Calculated properties

| compound | symmetry | system | method | remark | result |
|---|---|---|---|---|---|
| cubic Al8RhNi3 | Pm-3m, No. 221 | - | r2SCAN | - | density 4.471 g/cm³; mean distance to the nearest neighbour 2.453 Å; lattice constant a 5.685 Å; mean distance from Rh to its 8 nearest neighbours 2.504 Å; mean distance from Ni to its 8 nearest neighbours 2.448 Å |
| tetragonal NiHf2 (1 0 1) | I4/mcm, No. 140 | 10.0 Å film | PBEsol | - | density of states within about 0.2 eV of the Fermi level 1.051 states/eV per atom |
| monoclinic Y2MgF8 | C2/m, No. 12 | - | PBEsol | - | volume 12.9 Å³/atom |
| tetragonal FeVTa6 (1 0 0) | I4/mmm, No. 139 | 4.5 Å film | GAM | - | work function 4.42 eV |
| monoclinic MnAgO2 | C2/m, No. 12 | neutral manganese monovacancy, 36-atom cell, from the pure elements | HSE06 | not the ground state; doubtful: it includes the strain energy of another functional's geometry | defect formation energy 6.48 eV |
| monoclinic In2Cu3Pd4 (0 0 1) | C2/m, No. 12 | 15.9 Å film | OFR2 | - | work function 4.41 eV |
| rhombohedral Ni2PtCo4 (11-20) | R3m, No. 160 | 6.4 Å film | r2SCAN | - | work function 4.55 eV |
| monoclinic ordered Mg0.75Zn0.25S0.75Te0.25 | Pm, No. 6 | - | HSE06 | - | theoretical band gap 2.98 eV |